Computed values

compound; symmetry; case; functional; result
monoclinic CuZr2; No. 12; at 7.5 GPa; r2SCAN meta-GGA; lowest optical phonon at the zone centre (negative if imaginary) 100.8 cm⁻¹
tetragonal MgInAlTe4; No. 82; -; r2SCAN meta-GGA; computed smallest direct gap 2.033 eV